DFT results

Q: What does DFT (LDA) give for wurtzite AlN co-doped with Li (4.17% of cation sites) and Ti (8.33% of cation sites) (no applied stress, one SQS realization with cell contents Al42Ti4Li2N48, uniformly poled (one domain)) (remark: not checked against measurements)?
A: The piezoelectric stress coefficient e33 is 1.82 C/m², the piezoelectric stress coefficient e31 is -0.64 C/m², the piezoelectric stress coefficient e15 is -0.31 C/m² and the effective piezoelectric stress coefficient e31,f of a clamped film is -1.35 C/m².

Q: What does DFT-PBEsol give for La,Ti-codoped polar orthorhombic (Pca2_1) ZrO2 with La on 6.25% and Ti on 3.12% of the cation sites and compensating vacancies on 1.56% of the O sites (at zero stress, single quasirandom Zr29La2TiO63 supercell without domain walls, tensor axes: 1 long axis, 3 along P (P = 0 in fluorite)) (remark: not checked against measurements)?
A: The piezoelectric stress coefficient e33 is -1.66 C/m², the piezoelectric stress coefficient e31 is -1.64 C/m², the piezoelectric stress coefficient e32 is -1.89 C/m², the piezoelectric stress coefficient e15 is -0.30 C/m² and the piezoelectric stress coefficient e24 is 0.76 C/m².